Simulation summary

| Compound | Space group | Case | Method | Remark | Result | experiment |
|---|---|---|---|---|---|---|
| FeRh2In | P4/mmm | -4.5% uniaxial deformation along [100], cell otherwise fixed | N12 | - | net spin moment 1.02 Bohr magnetons per atom | - |
| TaVPd2 | P4mm | - | optPBE-vdW | - | density of electronic states g(E) within roughly 0.4 eV on either side of the Fermi level 0.918 states/eV per atom; ΔH_mix relative to TaPd (P4/nmm) and VPd (P4/nmm) 8.532 meV atom⁻¹ | - |
| Ca4PCl5 | C2/m | - | DD-PBE0 | - | calculated E_gap 3.90 eV | - |
| Ga4AsSb3 | Amm2 | - | PET-MAD-S 1.6 (machine-learned potential) | - | directionally averaged lattice thermal conductivity κL at room temperature 22.12 W/mK; average lattice thermal conductivity of the isotopically pure crystal at room temperature 22.51 W/mK | GaAs0.25Sb0.75 (alloy, F-43m): thermal conductivity = 0.058 W/(cm K) (ceramic, 300 K, total, hot pressed) |
| Fr2K6Te3Se | Fmm2 | - | PBEsol | - | static dielectric constant ε0 7.3 | - |
| BeAlGaTe3Se | P1 | - | rSCAN | doubtful: it includes the strain energy of another functional's geometry | heat of formation -0.58 eV/atom | - |
| MnIr2Ga | P4/mmm | - | PBEsol | doubtful | average vF 2.752 10⁵ m/s | - |
| InGaS2 | P21/m | under biaxial strain of +0.8% in the (010) plane | r²SCAN | without LO-TO splitting | ω_max(Γ) 427 1/cm | - |
| CaSb2HfO6 | R3 | - | MACE-MPA-0 (machine-learned potential) | - | lowest zone-center optical phonon frequency (negative if imaginary) 56.57 1/cm | - |
| As2O2Se | I4/mmm | - | LDA | - | lowest zone-center optical phonon frequency (negative if imaginary) -192.9 1/cm | - |
| In3Al4SbAs6 | Cm | - | SevenNet-l3i5 (machine-learned potential) | - | heat of formation -0.34 eV/atom | - |
| MgZnO2 | Pmn21 | under biaxial strain of -0.8% in the (001) plane | HSE06+BSE | - | n_BSE(589 nm) 1.911 | - |